DFT (PBEsol) gives the band of the twist of CH2 bonded to C and N (mixed with the wag of CH2 bonded to C and N; 4 modes per cell) at the reacting site after the step Hf(NEtMe)4 → Hf(NEtMe)3* + NEtMe* on bare buckled-dimer Si(100)-p(2×2) surface (A_cell = 1.2 nm²) (remark: not checked against measurements; the product may have lower forms) a surface-normal component of the infrared intensity per cell of 1.1 km/mol.